Simulation summary

Compound; Symmetry; System; Method; Remark; Result
6-layer WSe2 with stacking order AbA-CaC-AbA-BcB-AbA-BcB; -; sites lettered from the bottom, anions in capitals; DFT-LDA; not checked against measurements; "in-plane lattice constant held at the single-layer value 3.252 Å; dipole potential step (upper vacuum relative to lower vacuum) -65.5 mV; vertical 2D polarization (up is positive) -0.580 pC/m"
elementary step MoCl4* + SiCl3* → MoCl3* + SiCl4* on Si-terminated Mo5Si3(110); -; -; rev-vdW-DF2; "this method missed its lab check; a bond is so stretched that an adsorbate may be little more than its pieces; close to its periodic image, so may depend on the cell's size; the barrier may be far too high, as the path may not begin at the reactant's lowest pose; the path's real top is probably higher; only an estimate, as no saddle converged"; activation energy relative to the separately adsorbed reactants 1.91 eV
aqueous-phase In(OH)2(H2O)-NHIn(OH)2(H2O); -; before any attack on the bond shown by the dash; ωB97M-V/SMD//B3LYP-D4; -; "Wiberg bond order (WBO) of the indium–nitrogen bond to the leaving group 0.46; IAO net charge q(In) of the central atom 1.61 e; intrinsic atomic orbital (IAO) charge of the departing nitrogen -1.01 e; highest occupied orbital eigenvalue εH -10.499 eV; lowest unoccupied MO energy (orbital may be spatially diffuse) -0.056 eV"
heavily doped SiGe (F-43m) with 3.12% substitution of Ge by Mg ([Mg] = 7.3×10²⁰ cm⁻³); -; ordered alloy, periodic array of neutral dopants, at the undoped r2SCAN lattice, no spin-orbit coupling; HSE06 on r²SCAN geometries; "not checked against measurements; its carriers are neither clearly free nor bound; the valence band edge is ill-defined"; "change in energy with doping of the lowest level split from the top of the valence band, for minority spin -0.429 eV; spectral weight of the lowest VBM-derived level (minority spin) 41 %; ΔE_VBM (doped − undoped, 2nd-lowest sublevel, minority spin) 0.556 eV; VBM spectral weight in the second lowest of its split levels (minority spin) 57 %"
Cl diffusion along the Σ9 (221)[1-10] STGB in bcc Mo; -; -; RPBE; the same calculation in r2SCAN missed its lab check; segregation energy from the energetically most favorable site in bulk molybdenum (negative if exothermic) -2.11 eV
anatase TiO2; I41/amd; vanadium dopant on a titanium site, charge -1, spin 1, about C2v symmetry, nucleus: Ti with 6 O at 1.88 to 1.99 Å, 3.75 Å from the atom with the most spin, mean of 2 alike; HSE06 hybrid DFT; hardly checked against measurements for such a metal; "principal titanium-47 hyperfine parameter closest to zero 0.57 MHz; intermediate-magnitude principal value of the ⁴⁷Ti hyperfine tensor 0.60 MHz; ⁴⁷Ti hyperfine matrix eigenvalue with the largest absolute value 1.01 MHz; core-polarization contribution to the ⁴⁷Ti isotropic hyperfine coupling 0.40 MHz"
the reaction SiHCl3* → SiCl3* + H* on Si-terminated C54-TiSi2(111) precovered with 3.9 (Cp) per nm²; -; 1.82 nm² cell; harmonic transition-state theory on RPBE//rev-vdW-DF2; "the layer has a lower arrangement that the search missed; DFT didn't follow the whole path; the saddle is mainly another motion than the bond's breaking; may be too fast, as any rise to the separated fragments isn't counted; the reactant is unbound in this method, so this means little"; "log10 of the forward rate constant in s⁻¹ at 200 °C -11.5; log10 of the forward rate constant in s⁻¹ at 300 °C -7.4; log10 of the forward rate constant in s⁻¹ at 400 °C -4.6"
Hf2Si2O5N2 with an amorphous structure; -; reaction Si-O + NH3 → Si-NH2 + H-O of one molecule with one Si-O bond, lowest found in a search over such bonds; rev-vdW-DF2 on r²SCAN+rVV10 geometries; "the same calculation in r2SCAN+rVV10 missed its lab check on reaction energies; a learned potential made the glass; the search is unsure in glasses with a metal"; reaction energy ΔE referenced to the isolated molecule and the bare glass, negative if favorable -0.19 eV
MgZn7Se8; F-43m; Pd_Mg defect, an ordered alloy; DD-RSH-CAM; less sure for a partly filled d or f shell; "(+1/0) thermodynamic transition level above the valence band edge 0.61 eV; (+1/0) thermodynamic transition level below the conduction band edge 2.59 eV; (0/-1) thermodynamic transition level above the valence band edge 1.67 eV; (0/-1) thermodynamic transition level below the conduction band edge 1.53 eV"
HfSiO4; I41/amd; (N_O–B_Si) defect complex, charge -1, spin 1/2, about Cs symmetry, nucleus: O with 1 Si at 1.62 Å and 2 Hf at 2.11 to 2.25 Å, 2.88 Å from the atom with the most spin, mean of 2 alike; r²SCAN on HSE06 geometries; in a test radical the isotropic part was over 25% off the all-electron value; "¹⁷O A_iso -7.15 MHz; ¹⁷O anisotropic HFCC A_aniso (A∥ = A_iso + 2A_aniso) -3.07 MHz"
ScAl7N8; Cm; Pt_Al defect, an ordered alloy, on the 2a site with 4 N neighbours at a mean 1.91 Å, with the pure elements as reservoirs; r²SCAN with HSE06 band edges; not checked against measurements; "ΔHf (EF = E_VBM + Eg/2) 7.16 eV; thermodynamically stable charge state at EF = E_VBM + Eg/2 0.00 e"
the reaction Ir(cod)(Cp)* + H* → Ir(cod)* + CpH* on Ir(211); -; cod: 1,5-cyclooctadiene; harmonic transition-state theory on RPBE//rev-vdW-DF2; "the saddle is only one stage's, and another may be higher; the barrier may be far too high, as the path may not begin at the reactant's lowest pose; DFT didn't follow the whole path"; log10 of the reverse rate coefficient in s⁻¹ per surface site at 300 °C, for unit coverages of the reacting species -26.5